Within HSE06, the (11-20) surface of Ga2AlAs2Sb [P3m1] (4.1 Å film) is found to have an ionization potential of 5.66 eV. a (010)-oriented La2FeO2S2 surface [C2/m] (t_film = 5.8 Å) was studied in PBEsol, where its surface energy equals 0.94 J/m². The point defect Li_Zn in ordered ZnTe0.25Se0.75 [P-43m] (sublattice concentration 1/16) was studied in PBEsol (remark: doubtful: it includes the strain energy of another functional's geometry), where its substitution energy equals -0.22 eV. N substituting for O (next to 1 W) in tetragonal WO3 [P4/ncc] (8.33% N) was studied in PBE0 (remark: doubtful), where its calculated widest gap near the Fermi level equals 0.984 eV. When undoped WO3 (P21/c) is measured, the band gap is 2.68 eV (bulk). a (111)-oriented CaF2-type CoSi2 surface (t_film = 15.3 Å) was studied in vdW-DF-cx, where its density of states within about 0.2 eV of the Fermi level equals 0.466 states/eV per atom. Within optB88-vdW, the point defect Zn_Al in intermetallic RuCuAl4 [P4/mmm] (Zn doping level: 12.5%) is found to have a density of states within about 0.4 eV of the Fermi level of 0.357 states/eV per atom. The point defect P_C in HfZr2CN2 [P-3m1] (sublattice concentration 1/4) was studied in AM05 (remark: doubtful: it includes the strain energy of another functional's geometry), where its substitution energy equals 1.17 eV. The neutral point defect Al_As in ordered Ga0.5Al0.5As0.5Sb0.5 [R3m] (28-atom cell, chemical potentials of the pure elements) was studied in PBE, where its formation energy equals 2.66 eV. The point defect N_Se (next to 3 W) in TaWSe2Te2 [P3m1] (doped with 25% nitrogen and biaxially strained by +2% in the (0001) plane) was studied in optB88-vdW, where its density of states within about 0.4 eV of the Fermi level equals 0.447 states/eV per atom. The neutral point defect Ge_Si (site 1 of 2) in ordered Ge0.25Si0.75O2 [Cmmm] (cell size N_atoms = 24) was studied in PBE, where its mean outward shift of the defect site's first shell of neighbours equals 0.068 Å and its largest shift of a host atom equals 0.085 Å. BiSbSeTe2 [C2/m] was studied in PET-MAD-S 1.6+D3(BJ) (machine-learned potential), where its volume equals 31.9 Å³ per atom. Within SevenNet-l3i5 (machine-learned potential), ordered Mg0.5Zn0.5F2 [Cmmm] is found to have a lowest optical phonon at the zone centre (negative if imaginary) of 75.40 cm⁻¹. Within PBEsol, ordered Ge0.5Si0.5O2 [C222_1] is found to have a formation energy of -2.25 eV per atom. A 2D form of BiSbTe3 [C2/m] (1-layer slab) was studied in LDA (remark: doubtful: it includes the strain energy of another functional's geometry), where its formation energy equals -0.09 eV per atom. Within PBE, the (110) surface of rock-salt TiC [Fm-3m] (7.6 Å film) is found to have a work function of 4.05 eV. Experimentally, it has a work function of 3.7 eV ((110) face). Within PBE+D3(BJ), a (100) slab of potassium mercury oxide K2HgO2 [I4/mmm] (t_film = 5.8 Å) is found to have a calculated band gap of 0.47 eV.